Calculated properties

HfIrLiSn (space group No. 216) | LDA (remark: without LO-TO splitting) | highest-frequency Γ mode without LO–TO splitting 391 cm⁻¹
NbFe2Al (space group P4/mmm) | PET-OMat-S (machine-learned potential) (remark: without LO-TO splitting) | highest-frequency Γ mode without LO–TO splitting 380 cm⁻¹